First-principles data

crystal & space group & system & measured & method & lowest zone-centre optic mode frequency (negative when imaginary) [cm-1] & mean electronic dielectric constant ε∞ & long-wavelength index of refraction (isotropic average) \\
\hline
orthorhombic Ta2O5 & #59 & at 12 GPa & Ta2O5 (phase not stated) at ambient pressure: electronic permittivity 4.8, refractive index 2.24 (single crystal, at 514.5 nm) & DFT-PBE & -67.03 & 5.331 & 2.309 \\